Computed values

LDA on r2SCAN+rVV10 geometries gives an unsupported 6-cation-layer HfO<sub>2</sub> (101) slab cleaved from the tetragonal P42/nmc phase (indexed on a 3.6 × 3.6 × 5.2 Å cell, bare, doped with 1 Nb for Hf and 1 N for O per 45 Å² cell, dopants in the outermost cation layer) (remark: not checked against measurements; the doped film is only metastable) a solution energy (taking up monoclinic NbON and giving off monoclinic HfO2) of 0.361 eV per Nb and a change in vacuum-level discontinuity on dopant incorporation (surface near the dopants minus remote surface) of -0.08 eV.